First-principles data

At the HSE level, CH on S's site in free-standing monolayer 1T-PtS2 (remark: such values missed their lab check) shows a (+1/0) CTL above the VBM of 0.17 eV, a (+1/0) CTL below the CBM of 2.52 eV, an absolute (+1/0) transition level (vacuum level = 0) of -6.85 eV, a (0/−1) CTL above the VBM of 1.07 eV, a (0/−1) CTL below the CBM of 1.62 eV and an absolute (0/-1) transition level (vacuum level = 0) of -5.95 eV.

At the one-shot HSE06 on r2SCAN+rVV10 orbitals and geometries level, a free-standing (011) film of 8 cation layers cut from polar orthorhombic (Pca21) Hf0.5Zr0.5O2 (polar axis c, Hf and Zr in alternate planes, with 3 × (O replaced by 2 F) on each face per 37 Å² cell) (remark: not checked against measurements; the k-mesh can miss a band edge) shows an EA (negative polar face) of 4.49 eV.

At the RPBE level, chlorine at the coincidence-lattice interface between Ru(0001) and the Ta-terminated (0001) face of WC-type TaN (areal solute density 1/1.01 nm⁻², commensurate 16:13 surface cells, θ = 13.9°, ε(TaN) = 2.2%, 2.2%) (remark: the same calculation in r2SCAN missed its lab check; an idealized interface, with no sites tried inside the TaN; the conductor would break within itself first) shows a Rice-Wang change in work of separation per solute atom, solute on the TaN fracture surface (negative if embrittling) of -6.12 eV.

At the r²SCAN level, a free-standing (101) nanofilm (thickness 0.75 nm) of copper dialuminide (CuAl2) (space group I4/mcm, no. 140) (atomic layers: 12, termination: Al on Cu (both surfaces), as-cut outer layer spacing: 0.34 Å, adsorbate: O (ordered, top surface), coverage: 4.3 atoms/nm², temperature: 300 K, current direction: [1-1-1]) (remark: not checked against measurements) shows a Sharvin conductance per unit width with EF shifted by -0.2 eV of 5.23 G₀/nm, a Sharvin conductance per unit width with EF shifted by -0.1 eV of 4.53 G₀/nm, a Sharvin conductance per unit width with EF shifted by +0.1 eV of 4.61 G₀/nm and a Sharvin conductance per unit width with EF shifted by +0.2 eV of 5.28 G₀/nm.

At the HSE level, Ag on Ga's site in beta-Ga2O3 (space group C2/m) (charge +1, spin 1/2, on the Ga site with 6 O at a mean 2.00 Å, about C1 symmetry, nucleus: Ga with 6 O at 1.91 to 2.13 Å, 1.95 Å from the atom with the most spin) (remark: the isotropic part lacks core polarization) shows a ⁶⁹Ga principal hyperfine coupling constant (smallest in magnitude) of -43.0 MHz, an intermediate-magnitude principal value of the ⁶⁹Ga hyperfine tensor of -44.7 MHz and a principal value of A(⁶⁹Ga) with the greatest magnitude of -45.3 MHz.

At the DD-PBE0 on HSE06 geometries level, a palladium substitutional on gallium in zinc-blende gallium monoarsenide (charge 0, spin 3/2, about Td symmetry, nucleus: Pd with 4 As at 2.45 to 2.46 Å, part of the defect and with the most spin) (remark: transition-metal guests' couplings missed their lab check; the ground state is unsure; the orbital term is left out, and may be large) shows a ¹⁰⁵Pd isotropic hyperfine parameter a of 22.8 MHz and a dipolar ¹⁰⁵Pd hyperfine coupling constant T (A∥ = A_iso + 2T) of 0.00 MHz.

According to r²SCAN, interstitial tin (Sn_i) diffusion in columbium carbide (NbC) (space group Fm-3m, no. 225) (remark: not checked against measurements) has an Em (3D) of 3.74 eV, a solution energy at the highest saddle point, relative to bulk Sn of 15.10 eV, an energy of the true interstitial relative to the lowest-energy configuration, in which it occupies a host site of 2.07 eV and an activation energy for migration as a true interstitial, with no stop on a host atom's site of 1.67 eV.

According to r²SCAN, a (111)-oriented Au1 Cu1 surface (space group P4/mmm, no. 123) (L1_0 ordered structure, 15.6-Å slab relaxed with 1×1 periodicity, cut through a 2.23 Å interplanar spacing, Cu and Au exposed on both sides) has a WF of 4.9 eV.

According to LC-ωPBE-D3(BJ)/SMD//B3LYP-D4, the aqueous oxidation of the Si-Si bond of SiF3-SiH(SiH3)2 (a cluster model of silicon) by HO2⁻ (3 further explicit waters, etchant at 1 mol/L, multistep oxidation) (remark: this method missed its lab check; another path, with a much lower barrier, may be taken instead) has a ΔG‡ at 25 °C (maximum rise in G from the reactants or any prior minimum) of 63.6 kJ mol⁻¹ and a log10(k_Eyring/s⁻¹) per bond at 25 °C with 1 mol/L etchant of 1.7.

At the DD-PBE0 on HSE06 geometries level, a pair made of a strontium substitutional on hafnium and a carbon substitutional on oxygen in m-hafnium(IV) oxide (charge -1, spin 1/2, on the O site with 3 Hf at a mean 2.08 Å, about C1 symmetry, nucleus: Hf with 7 O at 2.04 to 2.23 Å, 3.11 Å from the atom with the most spin) (remark: the isotropic part lacks core polarization) shows an A_iso(¹⁷⁷Hf) of 24.0 MHz and a ¹⁷⁷Hf dipolar HFC A_dip (A∥ = A_iso + 2A_dip) of 1.70 MHz.

According to rev-vdW-DF2, CH3OH adsorbed on the Mo(321) surface at an ethylbenzene precoverage of 1.2 nm⁻² (1.67 nm² cell, PhEt: ethylbenzene) has a shortest O–Mo bond length between adsorbate and surface of 2.27 Å, a r(C–H) within the adsorbate of 1.10 Å, a r(C–O) within the adsorbate of 1.45 Å and a r(O–H) within the adsorbate of 1.00 Å.

According to r²SCAN, a Zn atom (with a share of the trapped electrons; neighbours O at 2.05, 2.07 and 2.12 Å; nearest metal Zn at 2.38 Å; 1.41 Å from the defect) at an O vacancy with one H 4.0 Å away (charge -1; as H on metal; the missing O was bonded to 1 Ga and 2 Zn; the metals nearest to the vacant site are Zn at 1.4 Å, Zn at 1.7 Å, Ga at 2.1 Å, Ga at 3.1 Å and Zn at 3.2 Å) in amorphous Ga-Zn-O with Ga:Zn = 1:2 (remark: such values missed their lab check; a learned potential made the glass; metals trap two of the electrons, and in HSE06 such forms are almost never as stable as charge +1) has a zinc-67 quadrupolar coupling C_Q of 14.4 MHz and an electric field gradient asymmetry parameter of 0.31.

At the CCSD(T)//ωB97X-D3(BJ) level, gaseous TiH3 (name: titanium trihydride) shows an EA (adiabatic) of 1.11 eV.

At the r2SCAN+rVV10 level, one Ar atom in ZrSiO4 in non-crystalline form (at one cell's bottleneck, in a ring of 5 Zr, 4 Si and 9 O atoms, centred 1.83 Å from the nearest atom of the undisturbed glass, closest contact Ar to O 2.57 Å, at the transition state) (remark: a learned potential made the glass; bonds of the glass change) shows a highest harmonic vibrational wavenumber of the guest in the rigid glass of 270 cm⁻¹ and a 2nd highest harmonic frequency of the guest (host atoms fixed) of 130 cm⁻¹.

According to r²SCAN, indium monoarsenide (InAs) (space group F-43m, no. 216) (shear plane (001), shear direction [100], remaining stresses zero) has a change in volume when sheared to 1.4% strain of 0.0 %, a change in volume when sheared to 3.5% strain of 0.0 %, a change in volume when sheared to 7% strain of 0.0 %, a change in volume when sheared to 10.5% strain of -0.1 %, a change in volume when sheared to 14% strain of -0.1 % and a change in volume when sheared to 17.5% strain of -0.1 %.

At the r²SCAN level, O substituting for N at the Σ13 (510)[001] symmetric tilt grain boundary in rock-salt TiN (N-site substitution at the loosest site, GB area per solute 0.91 nm²) (remark: not checked against measurements) shows a solute segregation energy, referenced to a substitutional site in bulk TiN (negative values favour segregation) of -0.28 eV.

At the r2SCAN+rVV10 level, a shorted capacitor of wurtzite Ga0.67Sc0.33N (0001) between Ni-ended NiAl(001) electrodes (8 cation planes thick, ordered alloy with zigzag chains of the rarer cation, CsCl-type NiAl strained to fit the film, abrupt single-domain model) (remark: not checked against measurements) shows an out-of-plane zero-field polarization of the structure at the film center, relative to the layered hexagonal phase of 113.3 μC/cm², an electric flux density at the center of the film of 112.0 μC/cm², a mid-film ε⊥ (vs. bulk clamped to the film's in-plane lattice) of -0.2 % and an average out-of-plane polar displacement of cations relative to anions in the bulk of 0.58 Å.

At the HSE06 on r2SCAN geometries level, an In atom (neighbours O at 2.11, 2.12, 2.19, 2.19 and 2.30 Å; nearest metal Zn at 3.09 Å; 4.18 Å from the defect) at an O vacancy with one H 2.7 Å away (charge 0; as H on metal; the missing O was bonded to 1 In, 1 Ga and 1 Zn; the metals nearest to the vacant site are In at 2.0 Å, Zn at 2.1 Å, Zn at 2.3 Å, Zn at 3.1 Å and In at 3.2 Å) in am-InGaZnO4 (remark: not checked against measurements; a learned potential made the glass; the structure isn't a minimum in HSE06; it may ionize in a larger cell; this method's Ga and In couplings were 30 to 70% too small in two measured radicals; the isotropic part lacks core polarization; this form is never the stable one in HSE06) shows a ¹¹⁵In hyperfine tensor average (Axx + Ayy + Azz)/3 of 111 MHz, a ¹¹⁵In HFCC (smallest-magnitude principal component) of 110 MHz, a principal value of A(¹¹⁵In) with the second-largest magnitude of 110 MHz and a ¹¹⁵In hyperfine coupling tensor principal component (largest in magnitude) of 113 MHz.

At the HSE06 on r2SCAN geometries level, a Zn atom (bonded to 5 O; to 4 O without the defect; 3.95 Å from the defect) at an O vacancy holding one H (charge +1; as H on metal; the missing O was bonded to 2 In, 1 Ga and 1 Zn; nearest metals Ga at 1.9 Å, In at 2.3 Å, Zn at 2.5 Å, In at 2.7 Å and In at 3.9 Å) in amorphous indium gallium zinc oxide with an atomic ratio of In:Ga:Zn = 4:1:1 (remark: such values missed their lab check; a learned potential made the glass) shows a zinc-67 quadrupolar coupling C_Q of 15.7 MHz.

At the r²SCAN level, the 12 O atoms (those within 4 Å of the defect) at interstitial H (charge -1; as H on metal; nearest metals Ga at 1.6 Å, Ga at 1.7 Å, Ga at 2.8 Å, Ga at 3.0 Å and Ga at 3.1 Å) in amorphous Ga-Zn-O with Ga:Zn = 5:1 (remark: not checked against measurements; a learned potential made the glass; usually not the lowest form at this charge; without the cell's charged background, about 0.2 eV higher per unit of positive charge) shows a mean O 1s ΔBE (initial state, same atoms, defective minus defect-free) of -0.21 eV.

At the PBEsol on HSE06 geometries level, a substitutional copper dopant in germanium-I (at the measured lattice, charge 0, spin 1/2, about Cs symmetry, nucleus: Cu with 4 Ge at 2.30 to 2.38 Å, part of the defect and with the most spin) (remark: transition-metal guests' couplings missed their lab check; probably depends on the cell's size; sensitive to the k-mesh; rough, as it's sensitive to the k-mesh; the orbital term is left out, and may be large) shows a ⁶³Cu anisotropic hyperfine constant b (A∥ = a + 2b) of 26.6 MHz.

At the r²SCAN level, titanium trialuminide (TiAl3) (space group I4/mmm, no. 139) (D0₂₂, shear (001)/[110], all other stress components relaxed) shows a lowest vibrational frequency of a small supercell strained 14% in shear (rigid translations removed, imaginary shown as negative) of 3.14 THz and a lowest vibrational frequency of a small supercell strained 17.5% in shear (rigid translations removed, imaginary shown as negative) of 2.13 THz.

At the harmonic transition-state theory on RPBE//rev-vdW-DF2 level, the elementary step SiH2Cl2* → SiH2Cl* + Cl* on RuSi(110) (CsCl structure, Ru/Si termination) precovered with 12.3 O nm⁻² (surface cell area 0.97 nm²) (remark: the layer has a lower arrangement that the search missed; the surface itself rearranges; the layer rearranges into a higher form than its reference, and a lower one may exist; the search may have missed a lower arrangement of the layer; may include a further rebuilding of the surface; only an estimate, as no saddle converged) shows a log10 of the reactive sticking coefficient at 300 °C, neglecting site blocking by the layer of -30.1.

According to r²SCAN, the recoil ejection of SO from the surface of O-modified monolayer MoS2 (8.6 O/nm²) (SO recoiling as a unit along the outward normal, bound to the surface by 2 S–O bonds, its S initially 3.25 Å below the uppermost atom, 1.40 nm² supercell at 0 K) has a mean length of its S-O bonds to the surface before the kick of 1.68 Å, an intra-group S-O bond length in the unkicked structure of 1.44 Å, a pre-recoil total Bader charge of the fragment of 1.11 e, a q_Bader of the kicked S (before the kick) of 2.39 e and an avg. Bader charge (bonded O neighbors, pre-kick) of -1.10 e.